DFT results

MoO₂Cl₂ on zincblende ZnS(110), H₂S coverage one per top Zn with 1/3 dissociative (SH + H), associative (non-dissociative) adsorption at 0.82 nm⁻² | r2SCAN+rVV10 | minimum Mo-S distance between adsorbate Mo and surface S: 2.66 Å | smallest H-acceptor separation among surface-donated S-H···O hydrogen bonds: 1.87 Å | maximum adsorption-induced Mo–Cl bond length change: 0.093 Å | maximum adsorption-induced Mo–O bond length change: 0.034 Å